NaLi2LaBi2 (space group P-3m1) was studied in GGA-PBEsol (remark: doubtful: the gap is so narrow that the bands may be inverted), where its electron effective mass equals 0.36 m₀.
AlBNP (space group C2/m) (external pressure of 10 GPa) was studied in r2SCAN+rVV10, where its electron effective mass equals 0.48 m₀.
GdSH (space group P-6m2) was studied in LDA (VWN), where its electron effective mass equals 0.73 m₀.
F (space group R-3m) (external pressure of 2 GPa) was studied in r2SCAN+D3(BJ) (remark: doubtful: two programs disagree under rVV10), where its electron effective mass equals 1.41 m₀.
BaZrO3 (space group I4/mcm) was studied in AM05, where its electron effective mass equals 0.52 m₀.
Within r²SCAN, Mg2GeTe4 (space group I-42m) is found to have an electron effective mass of 0.59 m₀.
Within GLLB-SC, MgPb4SSe4 (space group I4/m) (at 6 GPa) is found to have an electron effective mass of 0.22 m₀.
ordered Zr0.75Ti0.25O2 (space group I-42m) (under biaxial strain of -0.8% in the (001) plane) was studied in r²SCAN, where its electron effective mass equals 2.89 m₀.
Within BEEF-vdW, SnSeO5 (space group C2/c) is found to have an electron effective mass of 0.46 m₀.
In4Hf2GeO12 (space group P1) (in the In4Hf2SnO12 lattice) was studied in r²SCAN, where its electron effective mass equals 0.30 m₀.
Zn3Al2S5Se (space group R3) was studied in AM05, where its electron effective mass equals 0.21 m₀.
Within MS-PBEl, AlPS2Se2 (space group P1) is found to have an electron effective mass of 0.95 m₀.
SnZnSeTe (space group P6_3mc) was studied in r2SCAN+rVV10, where its electron effective mass equals 0.47 m₀.
Within mBEEF, C26H8Br2F14N2O4 (space group P-1) (external pressure of 2 GPa) is found to have an electron effective mass of 2.32 m₀.
Within GGA-PBEsol, Rb2MgCdF6 (space group Fm-3m) is found to have an electron effective mass of 0.51 m₀.
Within GGA-PBEsol, Al3AuO6 (space group P-1) is found to have an electron effective mass of 2.04 m₀.
C10H6As4Te4 (space group Fmmm) was studied in r2SCAN+D3(BJ)-ATM, where its electron effective mass equals 0.75 m₀.
Within r2SCAN+D4, C2H4S2 (space group Pna2_1) is found to have an electron effective mass of 2.42 m₀.
CuTeBiSe (space group R3m) was studied in r²SCAN, where its electron effective mass equals 0.43 m₀.
Within GGA-PBEsol, InNbO4 (space group P2/c) (+1.6% uniaxial strain along [100]) is found to have an electron effective mass of 1.07 m₀.
Within rev-vdW-DF2, GeBiSe3 (space group R-3) (remark: doubtful: the gap is so narrow that the bands may be inverted) is found to have an electron effective mass of 0.10 m₀.
Within optPBE-vdW, TlPbIBr2 (space group Cmc21) is found to have an electron effective mass of 0.42 m₀.
As2SSe2 (space group C2/m) (external pressure of 2 GPa) was studied in r2SCAN+D3(BJ), where its electron effective mass equals 0.15 m₀.
Li2HgSiSTe3 (space group Cm) was studied in GGA-PBEsol (remark: doubtful), where its electron effective mass equals 0.19 m₀.
Na3Ba3As2Bi (space group P-62m) (external pressure of 3 GPa) was studied in SCAN, where its electron effective mass equals 0.27 m₀.
Within AK13, Al6N2P3As (space group P3m1) is found to have an electron effective mass of 0.26 m₀.
wolframite InTaO4 (space group P2/c) (under biaxial strain of +2% in the (010) plane) was studied in r²SCAN, where its electron effective mass equals 1.06 m₀.
Cd3Zn3Se5Te (space group P3m1) (+1.6% biaxial strain in the (0001) plane) was studied in HSE, where its electron effective mass equals 0.12 m₀.
Within GGA-PBEsol, K4InBrCl4 (space group Cm) (remark: doubtful) is found to have an electron effective mass of 0.61 m₀.
Mg2ZnSnO4 (space group C2/m) was studied in WC, where its electron effective mass equals 0.57 m₀.
LiKSO4 (space group I-4) was studied in GGA-PBEsol, where its electron effective mass equals 0.62 m₀.
Within r²SCAN, BiAs3Se6 (space group P2_1/m) (under biaxial strain of +1.5% in the (001) plane) is found to have an electron effective mass of 0.23 m₀.